Relaxed structures from a DFT study of As substituting for Si at the coincidence interface of Si-terminated NiSi2(111) with Ti-terminated TiN(111)

They can include metastable forms and reference structures, such as a clean host or a free molecule. Learned potentials proposed many of the starting structures, and made any amorphous part.

A periodic cell (AsN36Ni35Si69Ti48), relaxed in r2SCAN with the first 45 atoms held:
189
Lattice="9.52 3.2978 0 -7.616 6.5957 0 0 0 25.4853" pbc="T T T"
N 3.16 1.16 19.832
N 0.298 1.735 19.925
N 5.089 3.35 19.925
N -3.524 4.99 19.925
N -2.553 2.259 19.969
N 7.909 2.808 19.999
N 2.236 3.923 19.963
N -0.642 4.45 19.999
N -6.387 5.575 19.963
N 4.115 6.116 19.999
N 1.256 6.656 20.042
N -1.602 7.174 19.963
Ti 4.713 1.685 20.968
Ti 1.928 2.243 20.968
Ti -4.779 6.147 20.968
Ti -0.06 0.109 21.111
Ti 3.859 4.474 21.111
Ti -1.936 5.493 21.111
Ti -0.968 2.774 21.222
Ti -3.791 3.374 21.222
Ti 6.621 3.927 21.222
Ti 0.981 4.978 21.207
Ti 2.846 7.258 21.207
Ti -0.061 7.733 21.207
Si 1.123 2.339 23.24
Si 5.199 2.334 23.24
Si -4.46 5.403 23.24
Si 2.999 5.609 23.225
Si -0.523 5.67 23.225
Si 1.291 8.69 23.225
Si -2.553 2.259 23.274
Ni 3.16 1.16 23.7
Ni -0.689 1.115 23.899
Ni -2.493 4.446 23.899
Ni 5.044 4.515 23.899
Ni 1.221 4.475 24.158
Ni 3.162 7.718 24.158
Ni -0.617 7.777 24.158
Si -0.659 3.339 24.746
Si 3.171 3.349 24.654
Si 6.956 3.378 24.746
Si -6.358 6.672 24.654
Si -2.567 6.651 24.654
Si 5.086 6.657 24.746
Si 1.256 6.656 24.872
Si 3.171 1.153 0.645
Si -0.64 1.147 0.753
Si -2.532 4.45 0.752
Si 5.073 4.458 0.751
Si 1.272 4.455 0.902
Si -0.63 7.745 0.904
Si 3.168 7.744 0.903
Ni 3.213 3.324 1.548
Ni -2.578 6.629 1.549
Ni -6.342 6.69 1.548
Ni -0.655 3.326 1.592
Ni 6.974 3.384 1.596
Ni 5.114 6.637 1.592
Ni 1.272 6.646 1.699
Si 5.09 2.229 2.348
Si 1.288 2.264 2.344
Si -4.459 5.548 2.346
Si -2.531 2.251 2.402
Si -0.654 5.536 2.359
Si 3.199 5.531 2.358
Si 1.277 8.869 2.359
Si -0.621 3.335 3.919
Si 3.22 3.324 3.891
Si 6.996 3.356 3.923
Si -2.551 6.621 3.891
Si 5.109 6.634 3.919
Si -6.332 6.667 3.891
Si 1.287 6.635 3.97
Ni -2.513 2.249 4.74
Ni 5.121 2.208 4.679
Ni 1.308 2.276 4.67
Ni -4.465 5.529 4.676
Ni -0.632 5.535 4.676
Ni 3.205 5.525 4.674
Ni 1.289 8.847 4.676
Si -0.578 1.147 5.445
Si 5.093 4.411 5.443
Si 3.194 1.137 5.464
Si -2.538 4.467 5.462
Si 1.289 4.455 5.48
Si -0.598 7.723 5.493
Si 3.175 7.722 5.486
Si -2.496 2.245 7.041
Si 1.34 2.246 7.032
Si 5.106 2.202 7.029
Si -4.44 5.547 7.027
Si 3.198 5.512 7.022
Si -0.613 5.551 7.026
Si 1.313 8.82 7.019
Ni -0.547 1.103 7.726
Ni 3.213 1.12 7.748
Ni 5.096 4.412 7.726
Ni -2.515 4.495 7.757
Ni 1.304 4.464 7.777
Ni -0.586 7.709 7.828
Ni 3.171 7.715 7.813
Si -0.63 3.307 8.47
Si 7.013 3.342 8.46
Si 5.122 6.634 8.458
Si 3.244 3.232 8.69
Si -6.218 6.637 8.712
Si -2.566 6.709 8.735
Si 1.3 6.651 8.682
Si -0.559 1.096 10.008
Si 5.112 4.442 10.051
Si -2.48 4.528 10.082
As 1.338 4.423 10.222
Si -0.588 7.732 10.187
Si 3.198 7.702 10.171
Ni -0.69 3.296 10.737
Ni 7.062 3.403 10.687
Ni 5.183 6.623 10.677
Ni 3.3 3.446 11.099
Ni -6.314 6.492 11.077
Ni -2.436 6.722 11.125
Ni 1.302 6.668 11.134
Si -2.53 2.233 11.646
Si 5.303 2.52 11.677
Si -4.225 5.299 11.682
Si -0.624 5.452 11.721
Si 3.398 5.677 11.735
Si 1.194 8.889 11.682
Si 3.127 1.206 11.763
Si 0.697 1.954 11.878
Ti -0.947 2.849 13.718
Ti 6.675 3.855 13.702
Ti 5.631 6.659 13.676
Ti -0.015 7.717 13.733
Ti 0.008 0.084 13.843
Ti 3.798 4.428 13.843
Ti 0.953 5.053 13.758
Ti -1.968 5.572 13.834
Ti 2.78 7.23 13.753
Ti 4.721 1.675 13.885
Ti 1.937 2.287 13.906
Ti -4.821 6.147 13.889
N -1.288 1.181 14.92
N -2.268 3.902 14.906
N -5.124 4.445 14.948
N 5.397 4.999 14.904
N 1.554 0.651 15.033
N 6.35 2.244 14.964
N 3.511 2.813 15.036
N 0.613 3.392 14.962
N 2.532 5.581 14.965
N -0.335 6.093 14.97
N -3.216 6.636 15.022
N 1.539 8.303 14.976
Ti -2.562 2.265 16.136
Ti 3.159 1.163 16.227
Ti 0.28 1.728 16.199
Ti 7.908 2.81 16.175
Ti 5.084 3.373 16.191
Ti 2.203 3.929 16.203
Ti -0.653 4.452 16.173
Ti -3.516 4.984 16.184
Ti -6.38 5.557 16.202
Ti 4.112 6.116 16.17
Ti 1.249 6.657 16.202
Ti -1.594 7.197 16.2
N -0.042 0.059 17.46
N 4.766 1.716 17.455
N 1.873 2.28 17.457
N -0.984 2.814 17.46
N -3.822 3.349 17.457
N 6.657 3.921 17.459
N 3.802 4.483 17.459
N 0.935 5.018 17.469
N -1.909 5.538 17.457
N -4.785 6.085 17.453
N 2.83 7.205 17.467
N -0.011 7.75 17.469
Ti 1.553 0.607 18.69
Ti -1.288 1.159 18.742
Ti 6.361 2.26 18.735
Ti 3.481 2.828 18.689
Ti 0.604 3.386 18.737
Ti -2.234 3.907 18.74
Ti -5.106 4.431 18.735
Ti 5.38 5.013 18.742
Ti -3.176 6.643 18.689
Ti 2.519 5.567 18.77
Ti -0.322 6.107 18.77
Ti 1.565 8.297 18.77

A periodic cell (AsN36Ni35Si69Ti48), relaxed in r2SCAN with the first 45 atoms held:
189
Lattice="9.52 3.2978 0 -7.616 6.5957 0 0 0 25.4853" pbc="T T T"
N 3.16 1.16 19.832
N 0.298 1.735 19.925
N 5.089 3.35 19.925
N -3.524 4.99 19.925
N -2.553 2.259 19.969
N 7.909 2.808 19.999
N 2.236 3.923 19.963
N -0.642 4.45 19.999
N -6.387 5.575 19.963
N 4.115 6.116 19.999
N 1.256 6.656 20.042
N -1.602 7.174 19.963
Ti 4.713 1.685 20.968
Ti 1.928 2.243 20.968
Ti -4.779 6.147 20.968
Ti -0.06 0.109 21.111
Ti 3.859 4.474 21.111
Ti -1.936 5.493 21.111
Ti -0.968 2.774 21.222
Ti -3.791 3.374 21.222
Ti 6.621 3.927 21.222
Ti 0.981 4.978 21.207
Ti 2.846 7.258 21.207
Ti -0.061 7.733 21.207
Si 1.123 2.339 23.24
Si 5.199 2.334 23.24
Si -4.46 5.403 23.24
Si 2.999 5.609 23.225
Si -0.523 5.67 23.225
Si 1.291 8.69 23.225
Si -2.553 2.259 23.274
Ni 3.16 1.16 23.7
Ni -0.689 1.115 23.899
Ni -2.493 4.446 23.899
Ni 5.044 4.515 23.899
Ni 1.221 4.475 24.158
Ni 3.162 7.718 24.158
Ni -0.617 7.777 24.158
Si -0.659 3.339 24.746
Si 3.171 3.349 24.654
Si 6.956 3.378 24.746
Si -6.358 6.672 24.654
Si -2.567 6.651 24.654
Si 5.086 6.657 24.746
Si 1.256 6.656 24.872
Si 3.162 1.166 0.646
Si -0.65 1.16 0.753
Si -2.542 4.464 0.753
Si 5.064 4.471 0.752
Si 1.259 4.47 0.905
Si -0.64 7.76 0.905
Si 3.157 7.761 0.904
Ni 3.201 3.34 1.549
Ni -2.589 6.646 1.549
Ni -0.67 3.34 1.595
Ni 6.963 3.401 1.598
Ni -6.353 6.708 1.55
Ni 5.1 6.655 1.592
Ni 1.259 6.664 1.7
Si 1.274 2.284 2.348
Si -4.472 5.568 2.346
Si 5.077 2.248 2.351
Si -2.549 2.269 2.407
Si 3.185 5.55 2.36
Si -0.667 5.554 2.36
Si 1.264 8.888 2.362
Si -0.65 3.363 3.923
Si 3.198 3.358 3.893
Si 6.972 3.388 3.927
Si -6.355 6.703 3.893
Si -2.572 6.653 3.892
Si 5.082 6.667 3.92
Si 1.263 6.671 3.971
Ni 5.097 2.241 4.683
Ni 1.281 2.313 4.677
Ni -4.49 5.566 4.674
Ni -0.656 5.565 4.678
Ni 3.179 5.563 4.68
Ni 1.266 8.886 4.681
Ni -2.547 2.28 4.752
Si -0.607 1.185 5.448
Si 3.166 1.175 5.469
Si 5.061 4.444 5.459
Si -2.567 4.502 5.46
Si 1.265 4.494 5.488
Si -0.621 7.76 5.491
Si 3.15 7.764 5.491
Si 5.078 2.246 7.033
Si 1.303 2.297 7.034
Si -4.468 5.6 7.022
Si -0.644 5.596 7.02
Si 3.161 5.567 7.024
Si 1.286 8.875 7.03
Si -2.547 2.288 7.06
Ni -0.594 1.174 7.709
Ni 3.185 1.185 7.756
Ni 5.026 4.449 7.752
Ni -2.555 4.548 7.753
Ni 1.278 4.521 7.814
Ni -0.608 7.743 7.822
Ni 3.146 7.766 7.822
Si -0.647 3.422 8.461
Si 6.947 3.37 8.464
Si 5.087 6.678 8.47
Si 3.147 3.3 8.707
Si -6.196 6.663 8.722
Si 1.279 6.681 8.686
Si -2.594 6.761 8.733
As -0.531 1.161 10.083
Si 5.055 4.463 10.068
Si -2.54 4.561 10.066
Si 1.282 4.499 10.164
Si -0.6 7.777 10.184
Si 3.176 7.776 10.19
Ni -0.704 3.439 10.723
Ni 7.015 3.426 10.731
Ni 5.123 6.638 10.696
Ni 3.121 3.441 11.064
Ni -2.438 6.746 11.108
Ni 1.293 6.659 11.072
Ni -6.27 6.545 11.203
Si -2.577 2.31 11.682
Si 1.001 2.402 11.711
Si 5.226 2.595 11.705
Si -4.221 5.305 11.705
Si -0.607 5.511 11.682
Si 3.29 5.647 11.681
Si 1.208 8.853 11.716
Si 3.194 1.198 11.787
Ti -0.934 2.858 13.691
Ti -3.885 3.366 13.705
Ti 6.669 3.862 13.703
Ti 0.966 5.027 13.738
Ti 2.787 7.211 13.74
Ti -0.006 7.697 13.735
Ti 0.007 0.07 13.838
Ti 3.796 4.422 13.827
Ti -1.951 5.568 13.82
Ti 4.739 1.663 13.901
Ti 1.937 2.26 13.917
Ti -4.809 6.144 13.903
N -1.285 1.182 14.898
N -2.256 3.896 14.902
N 5.395 4.995 14.905
N 1.551 0.632 15.035
N 6.361 2.245 14.958
N 3.513 2.805 15.03
N 0.619 3.383 14.971
N -5.124 4.446 14.955
N 2.533 5.569 14.963
N -0.324 6.082 14.967
N -3.205 6.623 15.028
N 1.548 8.304 14.972
Ti -2.553 2.258 16.13
Ti 3.159 1.158 16.229
Ti 0.276 1.718 16.191
Ti 7.908 2.809 16.17
Ti 5.085 3.369 16.191
Ti 2.212 3.923 16.204
Ti -0.651 4.449 16.17
Ti -3.507 4.979 16.189
Ti -6.375 5.547 16.204
Ti 4.115 6.111 16.168
Ti 1.255 6.654 16.197
Ti -1.59 7.196 16.199
N -0.041 0.056 17.459
N 4.77 1.713 17.454
N 1.874 2.276 17.455
N -0.982 2.811 17.457
N -3.819 3.345 17.457
N 6.659 3.918 17.457
N 3.804 4.48 17.458
N 0.938 5.016 17.467
N -1.904 5.536 17.457
N -4.782 6.082 17.455
N 2.832 7.2 17.468
N -0.007 7.748 17.467
Ti 1.554 0.606 18.69
Ti -1.287 1.158 18.742
Ti 6.364 2.259 18.736
Ti 3.483 2.826 18.69
Ti 0.605 3.383 18.735
Ti -2.233 3.905 18.741
Ti -5.107 4.43 18.736
Ti 5.38 5.011 18.74
Ti -3.174 6.641 18.688
Ti 2.52 5.566 18.769
Ti -0.321 6.105 18.769
Ti 1.566 8.296 18.769

A slab (AsN36Ni35Si69Ti48, net moment 5.9 μB), relaxed in r2SCAN with the first 45 atoms held:
189
Lattice="9.52 3.2978 0 -7.616 6.5957 0 0 0 36.29" pbc="T T F"
N 3.157 1.159 12.534
N 0.295 1.735 12.628
N 5.086 3.35 12.628
N -3.527 4.989 12.628
N -2.555 2.259 12.672
N 7.907 2.807 12.701
N 2.234 3.922 12.666
N -0.645 4.449 12.701
N -6.39 5.574 12.666
N 4.113 6.116 12.701
N 1.253 6.656 12.745
N -1.605 7.173 12.666
Ti 4.711 1.685 13.67
Ti 1.925 2.243 13.67
Ti -4.781 6.147 13.67
Ti -0.062 0.108 13.814
Ti 3.856 4.473 13.814
Ti -1.939 5.492 13.814
Ti -0.971 2.774 13.925
Ti -3.793 3.373 13.925
Ti 6.619 3.927 13.925
Ti 0.979 4.978 13.91
Ti 2.844 7.257 13.91
Ti -0.063 7.733 13.91
Si 1.121 2.339 15.942
Si 5.196 2.333 15.942
Si -4.462 5.402 15.942
Si 2.997 5.608 15.928
Si -0.526 5.669 15.928
Si 1.288 8.69 15.928
Si -2.555 2.259 15.977
Ni 3.157 1.159 16.403
Ni -0.691 1.114 16.601
Ni -2.496 4.445 16.601
Ni 5.042 4.515 16.601
Ni 1.219 4.474 16.86
Ni 3.159 7.717 16.86
Ni -0.619 7.776 16.86
Si -0.662 3.339 17.449
Si 3.169 3.348 17.356
Si 6.954 3.377 17.449
Si -6.36 6.671 17.356
Si -2.569 6.651 17.356
Si 5.083 6.656 17.449
Si 1.253 6.656 17.575
As -2.559 2.239 4.577
Ti -0.023 0.063 6.496
Ti 4.754 1.713 6.503
Ti 1.882 2.27 6.503
Ti -0.971 2.812 6.491
Ti -3.823 3.36 6.492
Ti 6.648 3.911 6.494
Ti 3.794 4.464 6.497
Ti 0.935 5.004 6.508
Ti -1.918 5.555 6.499
Ti -4.782 6.1 6.503
Ti 2.844 7.211 6.509
Ti -0.021 7.76 6.509
N 1.562 0.612 7.651
N -1.287 1.158 7.658
N 6.326 2.238 7.669
N 3.478 2.816 7.652
N 0.638 3.366 7.667
N -2.235 3.91 7.657
N -5.11 4.472 7.667
N 5.376 5.012 7.658
N 2.526 5.562 7.661
N -0.332 6.102 7.662
N -3.187 6.651 7.652
N 1.564 8.307 7.661
Ti 3.157 1.161 8.858
Ti 0.299 1.719 8.886
Ti -2.555 2.26 8.881
Ti 7.911 2.804 8.899
Ti 5.069 3.356 8.887
Ti 2.21 3.916 8.88
Ti -0.644 4.455 8.899
Ti -3.514 5.002 8.886
Ti -6.372 5.559 8.88
Ti 4.107 6.115 8.899
Ti 1.253 6.657 8.902
Ti -1.6 7.198 8.88
N 4.754 1.711 10.138
N 1.882 2.268 10.138
N -4.781 6.098 10.138
N -0.04 0.057 10.159
N -0.97 2.807 10.169
N -3.822 3.359 10.169
N 6.646 3.911 10.169
N 3.799 4.48 10.159
N 0.944 5.014 10.173
N -1.905 5.539 10.159
N 2.83 7.21 10.173
N -0.015 7.746 10.173
Ti 1.557 0.603 11.38
Ti -1.288 1.157 11.45
Ti 6.358 2.258 11.442
Ti 3.474 2.823 11.38
Ti 0.606 3.382 11.442
Ti -5.109 4.434 11.442
Ti -3.177 6.648 11.38
Ti -2.235 3.907 11.45
Ti 5.376 5.01 11.45
Ti 2.516 5.564 11.473
Ti -0.325 6.108 11.474
Ti 1.567 8.296 11.473
Si 3.158 1.159 18.836
Si -0.654 1.151 18.946
Si -2.545 4.458 18.946
Si 5.057 4.464 18.946
Si 1.253 4.464 19.095
Si -0.643 7.752 19.095
Si 3.152 7.75 19.095
Ni 3.189 3.331 19.738
Ni -2.592 6.64 19.738
Ni -6.356 6.695 19.739
Ni -0.672 3.331 19.788
Ni 6.954 3.389 19.788
Ni 5.095 6.649 19.787
Ni 1.254 6.655 19.901
Si 5.065 2.24 20.546
Si 1.268 2.268 20.546
Si -4.473 5.561 20.546
Si -2.554 2.257 20.596
Si -0.676 5.543 20.556
Si 3.182 5.538 20.556
Si 1.257 8.882 20.556
Si -0.656 3.341 22.119
Si 3.178 3.343 22.087
Si 6.959 3.371 22.119
Si -2.572 6.644 22.087
Si -6.359 6.676 22.087
Si 5.081 6.654 22.118
Si 1.256 6.654 22.177
Ni 5.07 2.239 22.883
Ni -2.554 2.258 22.933
Ni 1.266 2.272 22.882
Ni -0.669 5.544 22.879
Ni 3.179 5.543 22.878
Ni -4.476 5.557 22.882
Ni 1.254 8.875 22.878
Si -0.638 1.167 23.678
Si 3.158 1.157 23.682
Si 5.064 4.439 23.679
Si -2.57 4.462 23.679
Si 1.257 4.463 23.667
Si -0.645 7.747 23.669
Si 3.15 7.752 23.667
Si 5.063 2.25 25.23
Si 1.26 2.263 25.23
Si -0.659 5.546 25.222
Si -4.467 5.559 25.229
Si 3.17 5.553 25.222
Si 1.248 8.865 25.223
Si -2.555 2.259 25.258
Ni -0.638 1.159 25.984
Ni 3.157 1.159 26.006
Ni 5.054 4.445 25.987
Ni -2.562 4.47 25.986
Ni 1.26 4.464 25.982
Ni -0.648 7.745 25.985
Ni 3.147 7.756 25.983
Si -0.666 3.356 26.776
Si 3.167 3.366 26.805
Si 6.968 3.372 26.778
Si -2.556 6.642 26.808
Si 5.07 6.645 26.779
Si -6.376 6.661 26.804
Si 1.252 6.655 26.791
Si -0.669 1.173 28.415
Si 3.159 1.156 28.379
Si -2.559 4.429 28.417
Si 1.264 4.461 28.357
Si 5.088 4.461 28.419
Si -0.648 7.739 28.36
Si 3.147 7.754 28.357
Ni 6.971 3.305 29.006
Ni -0.61 3.384 29.004
Ni 5.018 6.672 29.007
Ni 3.129 3.343 29.071
Ni -6.338 6.632 29.07
Ni -2.55 6.685 29.074
Ni 1.254 6.651 29.074
Si 1.222 2.253 29.773
Si 5.073 2.284 29.778
Si -4.441 5.529 29.776
Si -0.664 5.534 29.766
Si 3.182 5.552 29.765
Si 1.242 8.872 29.767

A slab (AsN36Ni35Si69Ti48, net moment 7.3 μB), relaxed in r2SCAN with the first 45 atoms held:
189
Lattice="9.52 3.2978 0 -7.616 6.5957 0 0 0 36.29" pbc="T T F"
N 3.157 1.159 12.534
N 0.295 1.735 12.628
N 5.086 3.35 12.628
N -3.527 4.989 12.628
N -2.555 2.259 12.672
N 7.907 2.807 12.701
N 2.234 3.922 12.666
N -0.645 4.449 12.701
N -6.39 5.574 12.666
N 4.113 6.116 12.701
N 1.253 6.656 12.745
N -1.605 7.173 12.666
Ti 4.711 1.685 13.67
Ti 1.925 2.243 13.67
Ti -4.781 6.147 13.67
Ti -0.062 0.108 13.814
Ti 3.856 4.473 13.814
Ti -1.939 5.492 13.814
Ti -0.971 2.774 13.925
Ti -3.793 3.373 13.925
Ti 6.619 3.927 13.925
Ti 0.979 4.978 13.91
Ti 2.844 7.257 13.91
Ti -0.063 7.733 13.91
Si 1.121 2.339 15.942
Si 5.196 2.333 15.942
Si -4.462 5.402 15.942
Si 2.997 5.608 15.928
Si -0.526 5.669 15.928
Si 1.288 8.69 15.928
Si -2.555 2.259 15.977
Ni 3.157 1.159 16.403
Ni -0.691 1.114 16.601
Ni -2.496 4.445 16.601
Ni 5.042 4.515 16.601
Ni 1.219 4.474 16.86
Ni 3.159 7.717 16.86
Ni -0.619 7.776 16.86
Si -0.662 3.339 17.449
Si 3.169 3.348 17.356
Si 6.954 3.377 17.449
Si -6.36 6.671 17.356
Si -2.569 6.651 17.356
Si 5.083 6.656 17.449
Si 1.253 6.656 17.575
Ti -0.02 0.059 6.503
Ti 4.747 1.711 6.5
Ti 1.884 2.261 6.5
Ti -0.971 2.808 6.503
Ti -3.823 3.355 6.503
Ti 6.649 3.91 6.503
Ti 3.792 4.461 6.503
Ti 0.934 5.008 6.506
Ti -1.917 5.554 6.503
Ti -4.776 6.102 6.5
Ti 2.839 7.203 6.506
Ti -0.014 7.756 6.506
N 1.567 0.608 7.652
N -1.289 1.157 7.663
N 6.33 2.256 7.66
N 3.476 2.811 7.652
N 0.62 3.358 7.66
N -2.235 3.905 7.663
N -5.095 4.458 7.659
N 5.379 5.01 7.663
N 2.523 5.561 7.662
N -0.33 6.102 7.662
N -3.187 6.652 7.652
N 1.566 8.302 7.662
Ti 3.157 1.159 8.859
Ti 0.298 1.712 8.882
Ti -2.555 2.258 8.896
Ti 7.915 2.805 8.893
Ti 5.066 3.358 8.881
Ti 2.209 3.913 8.882
Ti -0.648 4.456 8.893
Ti -3.508 5.002 8.881
Ti -6.371 5.556 8.882
Ti 4.108 6.108 8.893
Ti 1.253 6.655 8.902
Ti -1.599 7.199 8.882
N 4.754 1.71 10.137
N 1.881 2.267 10.137
N -4.78 6.096 10.137
N -0.036 0.053 10.159
N -0.97 2.806 10.169
N -3.822 3.358 10.169
N 6.646 3.91 10.169
N 3.796 4.478 10.159
N 0.943 5.013 10.172
N -1.904 5.542 10.159
N 2.831 7.208 10.172
N -0.015 7.745 10.172
Ti 1.559 0.603 11.381
Ti 6.359 2.259 11.44
Ti 3.474 2.821 11.381
Ti 0.604 3.381 11.44
Ti -5.107 4.432 11.44
Ti -3.178 6.648 11.381
Ti -1.287 1.155 11.452
Ti -2.234 3.908 11.452
Ti 5.375 5.009 11.452
Ti 2.515 5.564 11.475
Ti -0.323 6.108 11.475
Ti 1.568 8.294 11.475
Si 3.158 1.159 18.835
Si -0.653 1.151 18.946
Si -2.546 4.458 18.946
Si 5.057 4.463 18.945
Si 1.253 4.465 19.095
Si 3.151 7.75 19.096
Si -0.642 7.752 19.096
Ni 3.188 3.331 19.74
Ni -2.591 6.641 19.741
Ni -6.355 6.694 19.741
Ni -0.673 3.333 19.787
Ni 6.956 3.388 19.787
Ni 5.093 6.648 19.787
Ni 1.253 6.655 19.908
Si 5.065 2.243 20.547
Si 1.264 2.268 20.546
Si -4.473 5.56 20.547
Si -2.555 2.258 20.595
Si -0.678 5.543 20.562
Si 3.181 5.537 20.561
Si 1.257 8.882 20.562
Si -0.659 3.345 22.116
Si 3.173 3.341 22.087
Si 6.961 3.372 22.116
Si -2.574 6.649 22.088
Si -6.356 6.676 22.088
Si 5.078 6.653 22.116
Si 1.254 6.655 22.185
Ni 5.07 2.246 22.887
Ni -2.555 2.258 22.931
Ni 1.258 2.271 22.887
Ni -0.675 5.546 22.892
Ni 3.178 5.537 22.892
Ni -4.473 5.553 22.887
Ni 1.258 8.879 22.892
Si -0.644 1.171 23.688
Si 3.156 1.159 23.67
Si 5.067 4.443 23.688
Si -2.571 4.457 23.689
Si 1.25 4.461 23.67
Si 3.153 7.749 23.671
Si -0.647 7.753 23.671
Si -2.556 2.258 25.243
Si 1.252 2.261 25.223
Si 5.063 2.254 25.223
Si -0.662 5.549 25.229
Si 3.166 5.548 25.228
Si -4.465 5.554 25.224
Si 1.252 8.864 25.229
Ni -0.649 1.165 26.017
Ni 3.156 1.158 25.995
Ni 5.065 4.448 26.018
Ni -2.565 4.455 26.019
Ni 1.25 4.46 25.997
Ni 3.152 7.748 25.997
Ni -0.648 7.751 25.997
Si -0.653 3.361 26.789
Si 3.151 3.353 26.79
Si 6.969 3.353 26.79
Si 5.054 6.649 26.791
Si -6.361 6.65 26.789
Si -2.557 6.658 26.79
Si 1.251 6.653 26.787
Si -0.649 1.154 28.383
Si 3.157 1.153 28.368
Si 1.25 4.449 28.369
Si 5.06 4.449 28.383
Si -2.557 4.453 28.384
Si 3.16 7.747 28.369
Si -0.652 7.753 28.369
Ni 3.151 3.349 29.072
Ni 6.965 3.344 29.064
Ni -0.645 3.357 29.063
Ni -6.358 6.646 29.071
Ni 1.252 6.65 29.065
Ni -2.555 6.657 29.073
Ni 5.052 6.654 29.065
Si 1.256 2.255 29.791
Si 5.061 2.25 29.79
Si -4.464 5.553 29.792
Si -0.65 5.554 29.785
Si 3.153 5.552 29.786
Si 1.254 8.846 29.785
As -2.556 2.254 30.057
